DFT results

| formula | space group | case | functional | remark | result |
|---|---|---|---|---|---|
| tetragonal CoIrW2 | P4/mmm | - | DFT (r2SCAN) | - | lattice parameter a 3.811 Å; c lattice constant 3.839 Å |
| BiSbOS2 | P4/nmm | - | HSE06+D3(BJ) | - | heat of formation -0.73 eV per atom |
| triclinic Sn2Si4C3Ge3 | P1 | neutral Sn-on-Ge antisite defect (Sn_Ge) (next to 3 Si and 1 Sn), 24-atom cell, from the pure elements | hybrid DFT (HSE06) | doubtful: it includes the strain energy of another functional's geometry | formation energy 1.04 eV |
| monoclinic TaHf3S2Se6 | P2/m | neutral Se-on-S antisite defect (Se_S), 36-atom cell, from the pure elements | SevenNet-0 (machine-learned potential) | doubtful: it includes the strain energy of another functional's geometry | formation energy 0.37 eV |
| rhombohedral Cu3PtCo3 | R3m | (11-20) facet, 3.8 Å film | vdW-DF2 | - | magnetic moment per atom 0.80 Bohr magnetons per atom |
| tetragonal SnAg2Mg | P4/mmm | neutral interstitial C (C_i), 32-atom cell, from the pure elements | PET-OMAD-S (machine-learned potential) | - | formation energy 3.33 eV |
| trigonal Bi2La3S | P-3m1 | (11-20) facet, 4.5 Å film | DFT (PBEsol) | - | E_vac − EF 3.07 eV |
| BaCaAg2S2F2 | P4mm | - | SevenNet-l3i5 (machine-learned potential) | - | mean atomic volume 19.7 Å^3/atom |
| monoclinic AuAg3La4 | Pm | - | SevenNet-l3i5 (machine-learned potential) | - | bulk modulus K 52 GPa |
| orthorhombic MnNa2Br2Cl2 | Pmm2 | - | hybrid DFT (HSE06) | - | Hill-averaged shear modulus GH 10.24 GPa; Young's modulus (Voigt–Reuss–Hill average) 25.61 GPa; maximum local spin moment 4.647 μB; Poisson's ratio (Hill) 0.251; polycrystalline longitudinal sound velocity 3.260 km/s; polycrystalline shear wave velocity 1.881 km/s |
| orthorhombic ordered Mg2.5Zn0.5Ag | Pbam | - | r2SCAN+D3(BJ)-ATM | - | density of electronic states g(E) within roughly 0.4 eV on either side of the Fermi level 0.279 states/eV per atom |
| orthorhombic Zn7AlSc2Ca2 | Cmm2 | close pair | DFT (PBEsol) | doubtful | pair interaction energy (negative = attractive) 0.040 eV |
| triclinic CaSi2O5 | P-1 | Ga atom occupying a Si lattice site (Ga_Si) (site 5 of 5), 1 in 8 | r2SCAN+D3(BJ) | - | substitution energy E_sub 5.22 eV |
| monoclinic PbGe2Se2Te | Cm | - | DFT (PBEsol) | - | mean atomic volume 25.5 Å^3/atom |
| Mo3S5Te | - | neutral Mo vacancy (next to 6 S) in a sheet, 27-atom cell | DFT (PBEsol) | - | out-of-plane distance between the outermost atoms 3.578 Å; average nearest-neighbor outward relaxation at the defect site 0.002 Å; maximum displacement of a host atom from its unrelaxed position 0.171 Å |
| Fe4CoNi11 | C2/m | neutral Ni-on-Fe antisite (next to 1 Co and 11 Ni), 48-atom cell, from the pure elements | DFT (PBEsol) | - | formation energy 0.39 eV |